- intermetallic NbCo (space group Pnma), (001) surface, 7.5 Å thick film: DFT-LDA (remark: doubtful: it includes the strain energy of another functional's geometry) surface energy 2.87 J/m²
- strontium lanthanum copper selenide (SrLaCuSe3) (space group P2_1/m), (010) surface, 8.2 Å thick film: PET-OMAD-S (machine-learned potential) surface energy 0.62 J/m²
- barium hexafluorosilicate (space group Fm-3m), (110) surface, 12.1 Å thick film: SevenNet-0 (machine-learned potential) surface energy 0.53 J/m²
- tantalum niobium arsenide (TaNb2As) (space group I-4), (110) surface, 14.5 Å thick film: BEEF-vdW (remark: doubtful: it includes the strain energy of another functional's geometry) surface energy 1.85 J/m²